Calculated properties

Formula, Space group, System, Theory, Remark, Result, expt.
CsBrF6, R-3, -, DFT-r2SCAN, -, static ε_r 6.4, -
HfMoSi, "F-43m, no. 216", -, DFT-PBE, -, atomic volume 19.5 Å³ per atom, -
LuTeI, "P3m1, no. 156", -, DD-r²SCANH with spin-orbit coupling, -, computed bandgap 2.74 eV, -
AgC4N3, "R-3c, no. 167", -, DFT-r2SCAN, -, "computed smallest direct band-gap energy E_g,dir 2.97 eV", -
BaNb4O10, "Pmm2, no. 25", -, DFT-r2SCAN, -, magnetic moment per atom 0.00 Bohr magnetons per atom, -
Ag2Te, Cmcm, -, DFT-HSE06, -, "computed smallest direct band-gap energy E_g,dir 1.20 eV; computed E_g (with SOC) 1.19 eV; theoretical density 6.70 g/cc; formation energy ΔE_cp relative to the most competing phases 26 meV/atom", "Ag2Te (hessite, III, monoclinic, P21/c): density 8.405 g/cm³ (298 K, X-ray density); Ag2Te (α, monoclinic, P21/c): band gap 0.1 eV"
CaPdF4, I4/mcm, -, DFT-HSE06, -, computed bandgap 3.43 eV, -
MgZrPt, "F-43m, no. 216", "wavelength: 633, thickness: 10", "PBEsol, from the optical spectrum", -, plasma frequency of the Drude term 3.53 eV, -
ZnP3S3, "P-1, no. 2", -, "r²SCAN+rVV10 with independent particles and HSE06's gap, where absorption reaches 1 per μm", "by direct transitions alone, 0.05 eV above the indirect gap", E(α = 1 μm⁻¹) 1.68 eV, -
Li3Br2Cl, "Cmc21, no. 36", -, r²SCAN+rVV10, -, theoretical density 2.61 g/cc; formation energy ΔE_cp relative to the most competing phases 17 meV/atom; E_coh per atom 3.37 eV/atom, -
NaNbI2Cl6, P-1, -, "r²SCAN, of the electrons alone", -, real part of the refractive index 2.104; birefringence δ 0.471, -
AgBr, P4/nmm, -, DFT-r2SCAN, -, m_e* 0.27 m₀, "AgBr (phase not stated): electron mass 0.2897 m_e (polaron mass, at 5 K or lower, cyclotron resonance)"
K3BC2N2, "I4/mmm, no. 139", -, r²SCAN+rVV10, -, magnetic moment per atom 0.00 Bohr magnetons per atom, -
Li4ScAl, "P4/nmm, no. 129", -, DFT-r2SCAN, -, E_form -0.07 eV/atom, -
columbite-type ZrTi2O6, -, -, DFT-r2SCAN, -, atomic volume 10.5 Å³ per atom, -
PbZrCl2, "P-3m1, no. 164", -, r²SCAN+rVV10, -, formation energy ΔE_cp relative to the most competing phases 68 meV/atom; DOS at E_F 0.21 per eV per atom, -